DFT results

## V<sub>2</sub>RuAg (space group I-4m2)
DFT (r2SCAN) results
V/N: 14.4 Å³ per atom

## NbV<sub>2</sub>Ga (space group Fm-3m)
DFT (r2SCAN) results
density: 7.21 g/cm3
energy above the lowest-energy combination of other phases: -23 meV atom⁻¹
E<sub>coh</sub>: 4.97 eV per atom

## Y2SbO5 (space group P-1)
r²SCAN+rVV10 results
formation enthalpy: -3.05 eV per atom

## Ag<sub>3</sub>PtSbTe<sub>4</sub> (space group Pbca)
r²SCAN+rVV10 results
formation enthalpy: -0.14 eV per atom

## Pt<sub>3</sub>Zn<sub>5</sub>Sn<sub>2</sub> (space group P6<sub>3</sub>/mmc)
DFT (r2SCAN) results
V/N: 17.0 Å³ per atom

## YIn<sub>3</sub>O<sub>6</sub> (space group P2/c)
DFT (r2SCAN) results
density: 6.48 g/cm3
energy above the lowest-energy combination of other phases: 22 meV atom⁻¹
E<sub>coh</sub>: 5.17 eV per atom

## SbO(AsO4) (space group C2/c)
r²SCAN+rVV10 results
shear modulus G: 44 GPa
Young's modulus E: 112 GPa

## SrO (space group P4/nmm)
DFT (r2SCAN) results
calculated smallest direct gap: 3.96 eV
measured: SrO (phase not stated): smallest direct gap = 5.79 eV (2 K, at X)